We ran r2SCAN on Ru(Ga)[0] in RuCoGa₂ (#225) (32-atom cell) (remark: doubtful) and found that its average nearest-neighbor outward relaxation at the defect site is 0.019 Å and its maximum host-atom displacement Δr_max is 0.020 Å. When Fe₃Ga₂ (112̄0) (#166) (6.1 Å film) is calculated with vdW-DF-cx (remark: doubtful: it includes the strain energy of another functional's geometry), the surface energy is 2.21 J/m^2.